DFT results

Compound & Symmetry & Method & Largest atomic moment [μB] & Magnetisation [T] & Size of the spin polarisation at Fermi level [%] & Lead of parallel spins over the best other order [meV per magnetic atom] \\
\hline
Ti2NiAs & R3m & GGA-PBE & 0.49 & 0.00 & 0.0 & -2 \\